Simulation summary

With r2SCAN+rVV10, we obtain for amorphous aluminum zirconium titanium oxide (Al0.75Zr0.2Ti0.05O1.625) (remark: a learned potential made the glass) a high-frequency dielectric constant ε_∞ of 3.35 and a static relative permittivity of 11.3.

With r2SCAN+rVV10, we obtain for a-Hf₀.₅₆Al₀.₃₅Si₀.₀₉O₁.₁₁N₀.₄₈ (remark: a learned potential made the glass) a high-frequency dielectric constant ε_∞ of 4.50 and a static relative permittivity of 17.2.

Calculations on amorphous yttrium zirconium oxide (Y0.5Zr0.5O1.75) with r2SCAN+rVV10 (remark: a learned potential made the glass) yield a high-frequency dielectric constant ε_∞ of 4.30 and a static relative permittivity of 20.8.

With r2SCAN+rVV10, we obtain for amorphous As28S51Se21 (remark: a learned potential made the glass) a high-frequency dielectric constant ε_∞ of 6.26 and a static relative permittivity of 8.29.

Calculations on amorphous Si16.4Ca10B7.6Al6O54.1N6 with r2SCAN+rVV10 (remark: a learned potential made the glass) yield a high-frequency dielectric constant ε_∞ of 2.61 and a static relative permittivity of 7.30.

Calculations on amorphous S-As-Se (37 at.% As and 24 at.% Se, balance S) with r2SCAN+rVV10 (remark: a learned potential made the glass) yield a high-frequency dielectric constant ε_∞ of 6.62 and a static relative permittivity of 8.99.

Calculations on amorphous H46Si30N14O10 at 1.978 g/cm³ with r2SCAN+rVV10 (remark: a learned potential made the glass) yield a high-frequency dielectric constant ε_∞ of 3.45 and a static relative permittivity of 5.43.

Calculations on amorphous Ti64Y36 oxide with r2SCAN+rVV10 (remark: a learned potential made the glass) yield a high-frequency dielectric constant ε_∞ of 4.87 and a static relative permittivity of 23.8.

With r2SCAN+rVV10, we obtain for amorphous IGTO (In:Ga:Sn = 46:37:17) (remark: a learned potential made the glass) a high-frequency dielectric constant ε_∞ of 4.16 and a static relative permittivity of 15.3.

Calculations on amorphous Si0.221B0.147C0.632:H (32 at.% H, ρ = 2.327 g/cm³) with r2SCAN+rVV10 (remark: a learned potential made the glass) yield a high-frequency dielectric constant ε_∞ of 5.81 and a static relative permittivity of 7.83.

Calculations on amorphous lanthanum silicon tantalum oxide (La0.53Si0.3Ta0.17O1.82) with r2SCAN+rVV10 (remark: a learned potential made the glass) yield a high-frequency dielectric constant ε_∞ of 3.63 and a static relative permittivity of 17.5.

Calculations on amorphous Zr14.3La13.9Hf10.5O42.9N18.4 with r2SCAN+rVV10 (remark: a learned potential made the glass) yield a high-frequency dielectric constant ε_∞ of 5.32 and a static relative permittivity of 26.3.

With r2SCAN+rVV10, we obtain for amorphous (La0.52Al0.48)2O3 (remark: a learned potential made the glass) a high-frequency dielectric constant ε_∞ of 3.60 and a static relative permittivity of 18.1.

With r2SCAN+rVV10, we obtain for amorphous aluminum scandium hafnium oxide (Al0.59Sc0.34Hf0.07O1.535) (remark: a learned potential made the glass) a high-frequency dielectric constant ε_∞ of 3.48 and a static relative permittivity of 13.1.

Calculations on amorphous Ta-Bi-O (cation ratio Ta:Bi = 83:17) with r2SCAN+rVV10 (remark: a learned potential made the glass) yield a high-frequency dielectric constant ε_∞ of 4.44 and a static relative permittivity of 21.9.

Calculations on amorphous Si52La35Al13 oxide with r2SCAN+rVV10 (remark: a learned potential made the glass) yield a high-frequency dielectric constant ε_∞ of 3.01 and a static relative permittivity of 11.4.

With r2SCAN+rVV10, we obtain for amorphous Si31.8Zr9O14.2N45 (remark: a learned potential made the glass) a high-frequency dielectric constant ε_∞ of 4.55 and a static relative permittivity of 11.8.

With r2SCAN+rVV10, we obtain for amorphous Al29.6B10.6Zr2.1O44.5N13.3 (remark: a learned potential made the glass) a high-frequency dielectric constant ε_∞ of 3.17 and a static relative permittivity of 8.63.

With r2SCAN+rVV10, we obtain for amorphous Si29.6Mg7O57.7N5.7 (remark: a learned potential made the glass) a high-frequency dielectric constant ε_∞ of 2.50 and a static relative permittivity of 5.74.

With r2SCAN+rVV10, we obtain for amorphous zinc tin silicon oxide (Zn0.53Sn0.3Si0.17O1.47) (remark: a learned potential made the glass) a high-frequency dielectric constant ε_∞ of 3.75 and a static relative permittivity of 12.4.

Calculations on amorphous zirconium lanthanum oxide (Zr0.54La0.46O1.77) with r2SCAN+rVV10 (remark: a learned potential made the glass) yield a high-frequency dielectric constant ε_∞ of 4.42 and a static relative permittivity of 25.0.

With r2SCAN+rVV10, we obtain for amorphous Al71Mg29 oxide (remark: a learned potential made the glass) a high-frequency dielectric constant ε_∞ of 2.81 and a static relative permittivity of 9.19.

Calculations on amorphous Si31B3.4O62.3N3.3 with r2SCAN+rVV10 (remark: a learned potential made the glass) yield a high-frequency dielectric constant ε_∞ of 2.23 and a static relative permittivity of 4.09.

With r2SCAN+rVV10, we obtain for amorphous tantalum titanium lanthanum oxide (Ta0.48Ti0.27La0.25O2.115) (remark: a learned potential made the glass) a high-frequency dielectric constant ε_∞ of 4.48 and a static relative permittivity of 24.1.